the Ba-Cu-Ga compound Ba₂Cu₃Ga [Pmm2] was studied in HSE06, where its lowest zone-center optical phonon frequency (negative if imaginary) equals 61.10 cm^-1. Within HSE06, the Hf-V-Pt compound Hf₂VPt [P4/mmm] is found to have a ΔEf of -0.54 eV atom⁻¹.